## Nb₂CuAl (No. 47), +2% (001) biaxial strain
WC results
volume: 15.8 Å³/atom

## NbMoAl₆ (No. 65)
DFT (PBEsol) results
volume: 15.2 Å³/atom